Pd$_{14}$SnTi (P4/mmm, tetragonal) by DFT (r2SCAN) -> real part ε$_{1}$ of the complex permittivity for 633 nm light -13, ε″(633 nm) 25